We ran DFT-r2SCAN on In2Au4AsBi [I4/mmm, no. 139] and found that its V/N is 23 Å³ per atom. When YZnSn2 [P4/nmm] is calculated with rev-vdW-DF2, the V/N is 23 Å³ per atom.